Simulation summary

| Formula | Space group | Case | Theory | Remark | Highest phonon wavenumber at q = 0 (without LO–TO splitting) [cm⁻¹] |
|---|---|---|---|---|---|
| In2Ga2S3Se | R3m | +2% biaxial strain in the (0001) plane | SevenNet-0+D3(BJ) (machine-learned potential) | without LO-TO splitting | 299 |
| O (oxygen) | P4₂/mnm | - | LDA | without LO-TO splitting | 1609 |
| PtAg3 | Pm-3m | at 2 GPa | r²SCAN | without LO-TO splitting | 183 |
| TiAl3-type Ni₃Ta | - | -3.6% isotropic strain within the (001) plane | LDA | without LO-TO splitting | 300 |
| calcium zirconium manganese oxide Ca₂ZrMnO₆ | Fm3̄m | - | PET-OMat-S (machine-learned potential) | not the ground state; without LO-TO splitting | 832 |
| ScSeF | C2/m | - | HSE06+D3(BJ) | without LO-TO splitting | 394 |
| Hf-Ni-Ir compound Hf₂NiIr | Fm3̄m | - | PBEsol | without LO-TO splitting | 152 |
| Zr-Ga-Al compound ZrGaAl₂ | I4/mmm | - | LDA | without LO-TO splitting | 301 |
| Au-Ag-Pd-In compound Au₂AgPd₃In₂ | C222 | - | SevenNet-l3i5 (machine-learned potential) | without LO-TO splitting | 160 |
| ScGaAlN3 | Imm2 | at 7.5 GPa | r²SCAN | without LO-TO splitting | 677 |
| antiperovskite AlGd₃C | - | -3.6% isotropic strain within the (001) plane | PBEsol | without LO-TO splitting | 347 |
| YScO3 | Imma | - | optB88-vdW | without LO-TO splitting | 692 |